Formula; Symmetry; Case; Functional; Remark; Result
trigonal Al4TeSe2S; P3m1; -; PBE+D3(BJ); -; "volumetric mass density 3.520 g/cm³; avg. NN distance rNN 2.472 Å; lattice constant a 3.771 Å; c-axis lattice parameter 16.30 Å; mean bond length between the Al site and its 4 nearest neighbours 2.498 Å"
4H-Ge; P63/mmc; +2.4% biaxial strain in the (0001) plane; RPBE; -; average in-plane stress (tensile positive) 2.917 GPa
FeCoNi; I4mm; at 8 GPa; GGA-PBE; -; "density of states at the Fermi energy 1.227 states/eV per atom; Fermi velocity averaged over the Fermi surface 2.477 10⁵ m/s; spin polarisation near the Fermi level -70.08 %; largest atomic spin magnetic moment 2.524 μ_B"
trigonal HfNb2N3; P-3m1; with the lattice vectors of TiNb2N3; GGA-PBE; -; DOS within ~0.2 eV of EF 0.389 states/eV per atom
monoclinic Mg3CdZn2O6; Cm; biaxially strained by +2% in the (001) plane, cell otherwise fixed; GGA-PBE; -; "avg. NN distance rNN 2.034 Å; minimum distance from O to its nearest neighbors 1.985 Å; maximum first-shell bond length around oxygen 2.240 Å"
B2 ScRu; Pm-3m; +1.5% uniaxial strain along [110]; GGA-PBEsol; without LO-TO splitting; highest optical phonon frequency at Γ 224 1/cm
Li2SrSnS4; I-42m; -1.2% uniaxial strain along [100]; GGA-PBEsol; -; "wavenumber of the lowest-lying optical phonon at the Brillouin zone centre (negative if imaginary) 96.97 1/cm; orientationally averaged electronic relative permittivity εr,∞ 5.378; directionally averaged long-wavelength refractive index 2.319"
CuCo2Ni; Pmm2; -; GGA-PBE; -; maximum first-shell bond length around nickel 2.515 Å
Mn3Fe3Si2; P-6m2; -; r2SCAN meta-GGA; doubtful: it includes the strain energy of another functional's geometry; heat of formation -0.08 eV per atom
TaSnSe4; -; sheet; WC; -; E_vac − EF 5.27 eV
rhombohedral In2GaAlSe6; R3; -; GGA-PBE; doubtful: it includes the strain energy of another functional's geometry; heat of formation -0.51 eV per atom
orthorhombic Co2PtMn; Pmmm; -; SevenNet-0 (machine-learned potential); "not the ground state; doubtful: it relaxed to a cell whose proportions differ from the given one's by over 8%"; heat of formation -0.04 eV per atom